The etch step (*N)2(*NH)SiF + HF(g) + HF(g) → (*N)2SiF2 + *NH2 + HF(g) (HF breaking the Si-N back bond (to *NH), with a second HF as the proton's relay) on a-Si3N4 (NH2 areal density = 4.3 nm⁻², NH areal density = 4.3 nm⁻²) (at the Si that starts bonded to F at 1.61, N at 1.70, N at 1.78 and N at 1.82 Å, whose 1.70 Å bond breaks, 1.16 nm² cell) was studied in rev-vdW-DF2//r2SCAN+rVV10 (remark: r2SCAN+rVV10 missed its lab check on barriers; a higher saddle may lie on the way; its edge-sharing tetrahedra may be unusually reactive; one patch of a glass that a learned potential made; one site of one small amorphous model; the path runs on past a lower adduct; the saddle covers only a later part of the step; the saddle covers only part of the step; the surface is metastable, as it has a lower form), where its reverse activation energy from an intermediate equals 0.36 eV.